Computed values

GaN, Na migration by the interstitial mechanism, wurtzite, charge +1
functional: HSE06
remark: this method missed its lab check
ΔEm ([0 0 1] direction): 2.50 eV